Calculated properties

formula; case; theory; remark; result
amorphous In-Zn oxide (In:Zn = 5:1); O atom (bonded to 2 In and 2 Zn at 1.98 to 2.30 Å), defect-free, quenched sample 2; HSE06 on r²SCAN geometries; "such values missed their lab check; a learned potential made the glass"; ¹⁷O NMR quadrupolar coupling parameter C_Q -2.61 MHz
amorphous InGaZnO4; O atom (bonded to 2 In and 1 Zn at 1.89 to 2.12 Å), pristine, quenched model 6; r²SCAN with semicore states; "such values missed their lab check; a learned potential made the glass"; ¹⁷O NMR quadrupolar coupling parameter C_Q -3.99 MHz
amorphous In-Ga-Zn-O (In:Ga:Zn = 1:1:4); O atom (bonded to 1 Ga and 2 Zn at 1.81 to 2.03 Å), pristine, quenched model 1; LAK on r²SCAN geometries; "such values missed their lab check; a learned potential made the glass"; ¹⁷O NMR quadrupolar coupling parameter C_Q 3.51 MHz
amorphous In-Ga-O with In:Ga = 1:2; "O atom (bonded to 3 Ga; 2.59 Å from the defect) at interstitial H (charge -1; as H on metal; nearest metals In at 1.8 Å, Ga at 2.1 Å, Ga at 3.1 Å, Ga at 3.4 Å and Ga at 3.7 Å)"; DFT (r2SCAN); "such values missed their lab check; a learned potential made the glass; usually not the lowest form at this charge"; "¹⁷O NMR quadrupolar coupling parameter C_Q 5.19 MHz; asymmetry parameter of the nuclear quadrupole interaction 0.23"
amorphous In-Ga-O with In:Ga = 2:1; "O atom (bonded to 2 In and 1 Ga; 1.87 Å from the defect) at interstitial H (charge +1; as a hydroxyl; nearest metals In at 2.5 Å, In at 2.6 Å, Ga at 2.6 Å, In at 2.6 Å and In at 2.7 Å)"; LAK on r²SCAN geometries; "such values missed their lab check; a learned potential made the glass"; ¹⁷O NMR quadrupolar coupling parameter C_Q -3.61 MHz
amorphous In-Ga-Zn-O (In:Ga:Zn = 1:1:2); "O atom (bonded to 1 In, 1 Ga and 2 Zn; 3.75 Å from the defect) at an O vacancy (charge +2; the missing O was bonded to 2 In and 1 Ga; nearest metals In at 2.2 Å, Ga at 2.5 Å, In at 2.5 Å, Zn at 3.4 Å and In at 3.9 Å)"; LAK on r²SCAN geometries; "such values missed their lab check; a learned potential made the glass; includes a lasting rearrangement of the glass"; ¹⁷O NMR quadrupolar coupling parameter C_Q -1.93 MHz
amorphous In-Ga-O with In:Ga = 3:1; "O atom (bonded to 3 In and 1 Ga; 3.81 Å from the defect) at an O vacancy (charge +2; the missing O was bonded to 4 In; nearest metals In at 2.0 Å, In at 2.2 Å, In at 2.3 Å, In at 3.0 Å and Ga at 3.2 Å)"; DFT (r2SCAN); "such values missed their lab check; a learned potential made the glass"; "¹⁷O NMR quadrupolar coupling parameter C_Q 1.55 MHz; asymmetry parameter of the nuclear quadrupole interaction 0.23"
amorphous In-Zn-O with In:Zn = 1:3; "O atom (neighbours Zn at 1.94 Å (which has 4 O), Zn at 1.97 Å (4 O), In at 2.29 Å (5 O), In at 2.47 Å (6 O); 1.57 Å from the defect) at an O vacancy holding one H (charge -1; as H on metal; the missing O was bonded to 2 In and 2 Zn; nearest metals Zn at 1.8 Å, In at 2.0 Å, In at 2.3 Å, Zn at 2.4 Å and Zn at 3.3 Å)"; DFT (r2SCAN); "such values missed their lab check; a learned potential made the glass; it may ionize in a larger cell; metals trap two of the electrons, and in HSE06 such forms are almost never as stable as charge +1"; "¹⁷O NMR quadrupolar coupling parameter C_Q 1.77 MHz; asymmetry parameter of the nuclear quadrupole interaction 0.64"
amorphous In-Ga-Zn oxide (In:Ga:Zn = 4:1:1); "O atom (bonded to 3 In and 1 Zn; 3.50 Å from the defect) at an O vacancy (charge 0; the missing O was bonded to 1 In and 2 Ga; nearest metals Ga at 1.4 Å, In at 1.9 Å, Ga at 2.0 Å, In at 3.5 Å and In at 3.6 Å)"; LAK on r²SCAN geometries; "such values missed their lab check; a learned potential made the glass"; ¹⁷O NMR quadrupolar coupling parameter C_Q 2.73 MHz
amorphous In-Ga-Zn-O (In:Ga:Zn = 5:1:3); "O atom (bonded to 1 In, 1 Ga and 2 Zn; 3.65 Å from the defect) at interstitial H (charge -1; as a hydroxyl; nearest metals Zn at 2.5 Å, Zn at 2.6 Å, Zn at 2.6 Å, In at 2.9 Å and In at 2.9 Å)"; LAK on r²SCAN geometries; "such values missed their lab check; a learned potential made the glass; metals trap two of the electrons, and in HSE06 such forms are almost never as stable as charge +1; includes a lasting rearrangement of the glass"; ¹⁷O NMR quadrupolar coupling parameter C_Q 3.43 MHz
amorphous In-Zn-O with In:Zn = 1:2; O atom (bonded to 1 In and 3 Zn at 1.94 to 2.32 Å), pristine, quenched model 2; r²SCAN with semicore states; "such values missed their lab check; a learned potential made the glass"; ¹⁷O NMR quadrupolar coupling parameter C_Q -1.19 MHz
amorphous Ga-Zn-O with Ga:Zn = 1:1; "O atom (bonded to 3 Ga and 1 Zn; to 2 Ga and 1 Zn without the defect; 2.18 Å from the defect) at an O vacancy (charge +2; the missing O was bonded to 2 Ga and 1 Zn; nearest metals Ga at 1.9 Å, Ga at 2.0 Å, Zn at 2.2 Å, Zn at 3.1 Å and Ga at 3.2 Å)"; HSE06 on r²SCAN geometries; "such values missed their lab check; a learned potential made the glass"; ¹⁷O NMR quadrupolar coupling parameter C_Q -3.44 MHz
amorphous In-Ga-Zn-O (In:Ga:Zn = 2:1:1); "O atom (bonded to 2 Ga and 2 Zn; 2.38 Å from the defect) at an O vacancy (charge 0; the missing O was bonded to 2 In, 1 Ga and 1 Zn; nearest metals Ga at 1.7 Å, In at 2.0 Å, In at 2.2 Å, Zn at 2.2 Å and Zn at 3.1 Å)"; HSE06 on r²SCAN geometries; "such values missed their lab check; a learned potential made the glass; it may ionize in a larger cell"; ¹⁷O NMR quadrupolar coupling parameter C_Q 2.39 MHz
amorphous In-Ga-Zn-O (In:Ga:Zn = 4:2:3); "O atom (bonded to 2 In and 2 Ga; 3.70 Å from the defect) at an O vacancy holding one H (charge +1; as H on metal; the missing O was bonded to 3 In and 1 Zn; nearest metals In at 2.1 Å, In at 2.3 Å, Zn at 2.3 Å, In at 2.4 Å and Zn at 3.2 Å)"; DFT (r2SCAN); "such values missed their lab check; a learned potential made the glass"; "¹⁷O NMR quadrupolar coupling parameter C_Q 3.30 MHz; asymmetry parameter of the nuclear quadrupole interaction 0.27"
amorphous In-Ga-Zn-O (In:Ga:Zn = 10:1:1); "O atom (bonded to 2 In and 1 Ga; 2.55 Å from the defect) at an O vacancy (charge +2; the missing O was bonded to 2 In, 1 Ga and 1 Zn; nearest metals Zn at 1.9 Å, In at 2.3 Å, In at 2.5 Å, Ga at 2.5 Å and Ga at 3.6 Å)"; DFT (r2SCAN); "such values missed their lab check; a learned potential made the glass"; "¹⁷O NMR quadrupolar coupling parameter C_Q 5.12 MHz; asymmetry parameter of the nuclear quadrupole interaction 0.42"
amorphous In-Ga-Zn-O (In:Ga:Zn = 1:3:2); "O atom (bonded to 2 Ga and 1 Zn; 3.12 Å from the defect) at an O vacancy (charge 0; the missing O was bonded to 1 In, 1 Ga and 1 Zn; nearest metals Zn at 1.5 Å, Ga at 1.6 Å, In at 2.5 Å, Ga at 3.1 Å and Ga at 3.1 Å)"; HSE06 on r²SCAN geometries; "such values missed their lab check; a learned potential made the glass"; ¹⁷O NMR quadrupolar coupling parameter C_Q 4.91 MHz